DFT results

Within DFT (LDA), orthorhombic Ga2SeTe2 (space group Imm2) is found to have an effective mass of electrons of 0.26 m0.
Within MACE-MPA-0 (machine-learned potential), LaGdCo6B4 (space group P6/mmm) is found to have an elastic constant C44 of 107.9 GPa, a highest Gamma-point phonon wavenumber of the calculated cell of 674.8 cm-1, a formation energy referenced to the P6/mmm phases of GdCo3B2 and LaCo3B2 of 4.763 meV atom⁻¹, a Poisson's ratio (Hill) of 0.285, a speed of sound (longitudinal, polycrystalline) of 6.226 km s⁻¹ and an aggregate shear-wave velocity VS of 3.415 km s⁻¹.
KIrO2 (space group P63/mmc) was studied in PET-OMAD-S (machine-learned potential) (remark: without LO-TO splitting), where its highest phonon wavenumber at q = 0 (without LO–TO splitting) equals 531 cm-1.
Within hybrid DFT (HSE06), BaSrMg (space group F-43m) is found to have a D(E) averaged from about 0.2 eV below to about 0.2 eV above EF of 1.481 states/eV per atom and a Fermi velocity averaged over the Fermi surface of 2.799 10⁵ m/s.